Calculated properties

Ni-Pd-Cu-Sn compound NiPd7Cu4Sn4 (P-43m)
functional: r²SCAN
remark: doubtful: the cell and its end members may not have kept one structure
mixing energy relative to Ni2CuSn and Pd2CuSn in the Fm-3m structure: 10.52 meV per atom